According to vdW-DF-cx, rhombohedral SrAuI (R-3m, no. 166) has a density of 6.53 g/cm³, an energy above competing phases of 67 meV/atom and a states at Fermi level of 0.22 per eV per atom.

At the r2SCAN level, cubic Zr₂FeCo (Fm-3m, no. 225) shows a density of 7.53 g/cm³, an energy above competing phases of 48 meV/atom, a cohesive energy of 5.38 eV/atom and a states at Fermi level of 0.49 per eV per atom.

At the r2SCAN level, orthorhombic BaCa₂Sb₂ (Pnma, no. 62) shows a density of 4.22 g/cm³, an energy above competing phases of 103 meV/atom and a cohesive energy of 3.45 eV/atom.

At the r2SCAN level, Heusler Pd₂ZrIn shows a density of 9.76 g/cm³, an energy above competing phases of -28 meV/atom, a cohesive energy of 4.82 eV/atom and a states at Fermi level of 0.65 per eV per atom.

At the r2SCAN level, orthorhombic Ti₅AlGe₂ (Cmcm, no. 63) shows a density of 5.23 g/cm³, an energy above competing phases of 16 meV/atom, a cohesive energy of 4.95 eV/atom and a states at Fermi level of 0.60 per eV per atom.

At the r2SCAN level, tetragonal TmNi₂P₂ (I4/mmm, no. 139) shows a density of 8.54 g/cm³ and a states at Fermi level of 0.28 per eV per atom.

At the r2SCAN level, Mg2PN3 (Cmc21) shows a density of 3.10 g/cm³ and an energy above competing phases of -240 meV/atom.

According to vdW-DF3-opt2, TlBiCl6 (R-3) has a density of 4.77 g/cm³.

According to r2SCAN, monoclinic OsRhPt₇Au (Pm, no. 6) has a density of 20.21 g/cm³, an energy above competing phases of 76 meV/atom, a cohesive energy of 5.58 eV/atom and a states at Fermi level of 1.13 per eV per atom.

According to r²SCAN+rVV10, monoclinic Bi₂Pd₂Pt₇Te₆ (Cm, no. 8) has a density of 11.92 g/cm³, an energy above competing phases of 30 meV/atom, a cohesive energy of 4.54 eV/atom and a states at Fermi level of 0.44 per eV per atom.

According to r2SCAN, orthorhombic GdIrSb (Pnma, no. 62) has a density of 12.09 g/cm³, an energy above competing phases of -11 meV/atom, a cohesive energy of 5.53 eV/atom and a states at Fermi level of 0.41 per eV per atom.

At the r²SCAN+rVV10 level, ThNTe (I4/mmm) (no spin) shows a density of 8.34 g/cm³ and a cohesive energy of 6.29 eV/atom.

At the r2SCAN level, Na16W5Mo3O32 (P222) shows a density of 4.12 g/cm³, an energy above competing phases of 43 meV/atom and a cohesive energy of 5.20 eV/atom.

According to r2SCAN, monoclinic Hf₃Mo₂C₄ (C2/m, no. 12) has a density of 11.22 g/cm³, a cohesive energy of 7.47 eV/atom and a states at Fermi level of 0.402 per eV per atom.

At the r2SCAN level, tetragonal ScZrPt (P4/nmm, no. 129) shows a density of 8.19 g/cm³, a cohesive energy of 5.93 eV/atom and a states at Fermi level of 0.811 per eV per atom.

According to r2SCAN, triclinic Ba₅Nb₂O₁₀ (P1, no. 1) has a density of 5.02 g/cm³ and a cohesive energy of 6.07 eV/atom.

According to PBEsol, orthorhombic bismuth oxyfluoride (Fddd, no. 70) has a density of 8.75 g/cm³. Measurements on BiOF (zavaritskite, P4/nmm) find a density of 9.21 g/cm³ (calculated from X-ray cell).

At the r2SCAN level, ZrPd2 (I4/mmm) shows a density of 9.80 g/cm³, an energy above competing phases of 12 meV/atom, a cohesive energy of 5.42 eV/atom and a states at Fermi level of 0.58 per eV per atom.

At the r²SCAN+rVV10 level, HfTeO4 (Pca21) shows a density of 8.32 g/cm³, an energy above competing phases of 51 meV/atom and a cohesive energy of 5.89 eV/atom.

According to r²SCAN+rVV10, orthorhombic PbCdSnF₆ (Cmcm, no. 63) has a density of 6.34 g/cm³, an energy above competing phases of 52 meV/atom and a cohesive energy of 3.94 eV/atom.

According to r2SCAN, LiHf(CN2)N (R-3m) has a density of 5.73 g/cm³, an energy above competing phases of 2 meV/atom and a cohesive energy of 6.06 eV/atom.

At the r²SCAN+rVV10 level, triclinic Tl(AsF₆)F₂ (P1, no. 1) shows a density of 4.47 g/cm³, an energy above competing phases of 19 meV/atom and a cohesive energy of 3.41 eV/atom.

According to r2SCAN, MoB2P4 (P3m1) has a density of 4.22 g/cm³ and a cohesive energy of 4.98 eV/atom.

According to r2SCAN, monoclinic Hf₅Ir₂Pt₉ (C2/m, no. 12) has a density of 19.28 g/cm³, an energy above competing phases of 99 meV/atom, a cohesive energy of 7.12 eV/atom and a states at Fermi level of 0.40 per eV per atom.